Computed values

At the transition-state theory on ωB97M-V//r2SCAN+rVV10 level, the reaction Hf(NEtMe)4 → HfC12H32N4(H)* (in which the surface's O-H bond parts, with what it took from the surface in brackets; Hf(NEtMe)4 = tetrakis(ethylmethylamido)hafnium) at a full inhibitor layer of ethanol (bound by EtOH + OH* → C2H5O* + H2O; 5.9 per nm²), less one molecule per cell, on a-HfO2 with a surface OH coverage of 6.7 per nm² (1.19 nm² periodic slab, gas held at 10 Pa) (remark: not checked against measurements; an unconfirmed saddle; crowded by its periodic images; one patch of a glass that a learned potential made; with estimated vibrations) shows an Arrhenius activation energy of the reaction from the adsorbed state at 250 °C of 0.75 eV, a log10 of the rate constant from the adsorbed state in s⁻¹ at 250 °C of 4.7 and a log10 of the forward turnover frequency in s⁻¹ at 250 °C, neglecting the reverse reaction of -1.8.
According to optB88-vdW//r2SCAN+rVV10, the reaction Hf(NO3)4 → HfN4O12* (with its ring open) at a full inhibitor layer of butanethiol (bound by BuSH → C4H9S* + ½ H2; 6.1 per nm²) on clean W(110) surface (surface cell area 1.48 nm²) (remark: not checked against measurements; other bonds change too; the inhibitors move aside, over an unknown barrier) has a reaction energy to the adsorbed products, relative to the separated reactants of -5.46 eV.
According to HSE06-D3(BJ)//r2SCAN+rVV10, the reaction O-[C6H15Si]* + Ru(EtCp)2 → O-Ru(EtCp)* + [C6H15Si]EtCp (Ru(EtCp)2 = bis(ethylcyclopentadienyl)ruthenium) at a full inhibitor layer of (tert-butyl)(dimethylamino)dimethylsilane (bound by SiMe2(tBu)(NMe2) + H* → SiC6H15* + C2H7N; 2.1 per nm²) on a-SiO2 with a surface OH coverage of 4.1 per nm² (surface cell area 1.45 nm²) (remark: not checked against measurements; from a constrained structure, not a true saddle; one patch of a glass that a learned potential made; the slab has a lower form) has an apparent barrier (transition state vs. separated reactants) of 5.55 eV and an energy barrier with respect to the adsorbed state of 6.44 eV.
At the transition-state theory on optB88-vdW//r2SCAN+rVV10 level, the reaction RuCpEt(CO)2 → Ru(C5H5)(CO)2* + Et* (RuCpEt(CO)2 = dicarbonyl(cyclopentadienyl)(ethyl)ruthenium) at a full inhibitor layer of acetylacetone (enol) (bound by Hacac → C5H7O2* + ½ H2; 3.4 per nm²), less one molecule per cell, on bare TiN(100) (1.78 nm² cell, gas at 10 Pa) (remark: not checked against measurements; its electronic state is in doubt; with estimated vibrations) shows an Arrhenius activation energy of the reaction from the adsorbed state at 250 °C of 1.03 eV, a log10 of the rate constant from the adsorbed state in s⁻¹ at 250 °C of 3.8, a log k_b (base 10, backward reaction, s⁻¹) at 250 °C of 0.6 and a log10 of the forward turnover frequency in s⁻¹ at 250 °C, neglecting the reverse reaction of -5.2.
At the transition-state theory on rev-vdW-DF2//r2SCAN+rVV10 level, the reaction C6H9* + H2O → BuCCH + OH* at a full inhibitor layer of 1-hexyne (bound by BuCCH → C6H9* + ½ H2; 6.1 per nm²) on clean Cu(111) surface (1.48 nm² periodic slab, gas held at 10 Pa) (remark: r2SCAN+rVV10 missed its lab check on layers' densities and losses) shows a log k_b (base 10, backward reaction, s⁻¹) at 250 °C of 8.7 and a base-10 logarithm of the reactive sticking coefficient, 250 °C of -11.5.
According to r2SCAN+rVV10, the reaction Hf(NMe2)4 → Hf(NMe2)3* + NMe2* (Hf(NMe2)4 = tetrakis(dimethylamido)hafnium) at a full inhibitor layer of butyltrihydroxysilane (bound by Si(nBu)(OH)3 → SiC4H11O3* + ½ H2; 5.1 per nm²), less one molecule per cell, on clean Ru(0001) surface (surface cell area 1.57 nm²) (remark: not checked against measurements; from a constrained structure, not a true saddle; the reference layer relaxed to a lower form) has an apparent barrier (transition state vs. separated reactants) of 2.98 eV, an energy barrier with respect to the adsorbed state of 3.61 eV and a ΔE_TS = E_TS(with inhibitor) − E_TS(without inhibitor), best site on each surface of 6.17 eV.
According to transition-state theory on r2SCAN+rVV10, MoCl5 adsorbed on a full inhibitor layer of (dimethylamino)dimethyl(3,3,3-trifluoropropyl)silane (bound by SiMe2(C2H4CF3)(NMe2) + H* → SiC5H10F3* + C2H7N; 1.8 per nm²) on a-Al2O3 with a surface OH coverage of 7.2 per nm² (surface cell area 1.11 nm²) (remark: not checked against measurements; one patch of a glass that a learned potential made; the slab has a lower form; with estimated vibrations) has a log10 of the molecular desorption rate constant in s⁻¹ at 250 °C of 11.5.
At the transition-state theory on r2SCAN+rVV10 level, the reaction [C5H4N]H* + MoO2Cl2 → [C5H4N]MoO2Cl* + HCl at a full inhibitor layer of pyridine (bound by pyridine → C5H4N* + H*; 2.0 per nm²) on a-MoO3 with 4.1 OH/nm² (Mo native oxide model) (1.46 nm² periodic slab, gas held at 10 Pa) (remark: not checked against measurements; a structure isn't fully relaxed; from a constrained structure, not a true saddle; its electronic state is in doubt; one patch of a glass that a learned potential made; with estimated vibrations) shows a log10 of the forward prefactor in s⁻¹ at 400 °C, with the adsorbed state as the initial state of 13.2 and a log10 of the rate constant from the adsorbed state in s⁻¹ at 400 °C of 3.0.